HSE06+D3 run on seligmannite PbCuAsS₃ finished: calculated electronic band gap = 1.7 eV; vs expt.: band gap 1.31 eV (orthorhombic)